{"compound": "Co2Mg2Sn", "space_group": "P4/mbm", "method": "SevenNet-l3i5 (machine-learned potential)", "remark": "without LO-TO splitting", "top optical phonon [cm-1]": 255}